Computed values

EAM (force field) run on MgAu2AgAl2 (P-3m1) finished: frequency of the lowest Γ-point optical mode (negative values denote imaginary frequencies) = 43.49 cm⁻¹
HSE run on MgZrN2 (I4_1/amd) finished: mean atomic volume = 11.3 Å3/atom
r²SCAN run on MnZnFe4O8 (F-43m), Cd(Fe), 1 of 8 replaced finished: total spin moment per cell = 44 Bohr magnetons, highest spin magnetic moment among all atomic sites = 4.188 Bohr magnetons
r²SCAN run on Heusler MnRu2Ga (Fm-3m) (remark: not the ground state) finished: ΔHf = -0.34 eV per atom
r²SCAN run on LaCu2Zn4 (I4/mmm), (101)-oriented surface, d_slab = 4.0 Å finished: density of states N(E) averaged over approximately EF ± 0.2 eV = 0.662 states/eV per atom
PET-MAD-S 1.6 (machine-learned potential) run on SrMgPt2Zn (I-4m2) finished: elastic modulus C44 = 33.18 GPa, Poisson's ratio νH in the Hill approximation = 0.332, polycrystalline longitudinal sound velocity = 3.646 km s⁻¹, vt (polycrystal) = 1.827 km s⁻¹, θD from elastic constants = 222.9 K
r²SCAN run on Fe6In2B (P-62m) finished: net magnetic moment μ = 1.72 μB per atom
GGA-PBEsol run on Sc2AlN3 (I4/mmm) finished: G_Hill = 166.8 GPa, Young's modulus (Voigt–Reuss–Hill average) = 398.5 GPa, elastic modulus C11 = 447.6 GPa, elastic modulus C12 = 68.08 GPa, elastic modulus C13 = 130.0 GPa, elastic modulus C33 = 407.8 GPa
HSE06+D3(BJ) run on TaW2S6 (Cm), isolated sheet, 1L finished: density of states N(E) averaged over approximately EF ± 0.2 eV = 0.217 states/eV per atom
MACE-MPA-0 (machine-learned potential) run on In5AlSb6 (P3m1), Li(i)⁰, 36-atom supercell, referenced to the pure elements finished: energy of formation = -0.24 eV
PET-MAD-S 1.6+D3(BJ) (machine-learned potential) run on ZrI2Cl (Amm2), I(Cl)⁰, 32-atom supercell, referenced to the pure elements finished: energy of formation = 0.84 eV
GGA-PBEsol run on V2GaC MAX phase, (10-10)-oriented surface, d_slab = 12.6 Å finished: density of states N(E) averaged over approximately EF ± 0.2 eV = 0.735 states/eV per atom
r²SCAN run on LaYAgZn (F-43m), Ni(Ag), 1 of 8 replaced finished: substitution energy E_sub = 0.12 eV
r2SCAN+D3(BJ)-ATM run on Y2BiO2 (I4/mmm), S substituting for O, 1 in 10 finished: substitution energy E_sub = 4.89 eV
r²SCAN run on TiCo2P2 (P-3m1), Fe(Co), doped with 16.7% iron finished: lattice parameter along the a axis = 3.596 Å, cell length c = 5.731 Å, average distance from the dopant site to its 4 nearest neighbors = 2.149 Å, relative change in volume per atom = 0.136 %
r2SCAN+D3(BJ) run on GaSBr (Pmn2_1) finished: CBM effective mass = 0.36 m_e
SevenNet-0 (machine-learned potential) run on IrRh5Sn8 (P-1) finished: bulk modulus K = 119 GPa
HSE run on Sr3GeO (Imma) finished: hole conductivity effective mass (directional harmonic mean) = 0.118 m_e
SevenNet-l3i5+D3(BJ) (machine-learned potential) run on Cd3HgSe4 (Pm), neutral Se vacancy (site 3 of 4), 32-atom cell, from the pure elements finished: energy of formation = 1.87 eV
GGA-PBEsol run on In3Al2BAs6 (Cm) finished: ΔHf = -0.11 eV per atom
PET-OMAD-S (machine-learned potential) run on GaAlP2 (R-3m) finished: mean atomic volume = 20.5 Å3/atom
HLE17 run on Ca4NiO6 (R-3c) finished: calculated largest eigenvalue gap in the neighborhood of the Fermi level = 3.541 eV, calculated HOMO-LUMO gap = 1.556 eV
vdW-DF3-opt2 run on HfTe3 (P21/m), I substituting for Te (site 1 of 3), 1 in 24 (remark: doubtful: it includes the strain energy of another functional's geometry) finished: substitution energy E_sub = -0.40 eV
r²SCAN run on MnCo5Ge3 (P6_3/mcm) (remark: not the ground state) finished: lattice parameter along the a axis = 7.015 Å, cell length c = 5.008 Å
HISS run on RbC (Pnma), H(i)⁰, supercell of 32 atoms finished: calculated largest eigenvalue gap in the neighborhood of the Fermi level = 3.053 eV, calculated HOMO-LUMO gap = 2.005 eV, total spin moment per cell = 1 Bohr magnetons, highest spin magnetic moment among all atomic sites = 0.181 Bohr magnetons
HSE run on Cs2GeBr4ClI (I4mm) finished: calculated bandgap energy = 1.79 eV
AM05 run on Sc2Ti2BiSb (I4mm), Sc(Bi)⁰, supercell of 30 atoms finished: density of states N(E) averaged over approximately EF ± 0.4 eV = 1.172 states/eV per atom
GGA-PBEsol run on CaPt5Sb (P-1) finished: lattice parameter along the a axis = 5.277 Å, unit-cell edge length b = 5.351 Å, cell length c = 10.62 Å
HSE12 run on PbCd2Se3 (C2/c), (010)-oriented surface, d_slab = 12.3 Å finished: EA = 3.73 eV
r²SCAN run on WMo3N2 (P-4m2), V(N)⁰ (next to 2 Mo and 4 W), 24-atom supercell, referenced to the pure elements finished: energy of formation = 0.54 eV
GGA-PBEsol run on In7GaSe5S3, isolated sheet (remark: doubtful) finished: E_vac − E_VBM = 6.02 eV
GGA-PBEsol run on BaCrS3 (P63/mmc), (10-10) surface, 5.7 Å film finished: net magnetic moment μ = 0.36 μB per atom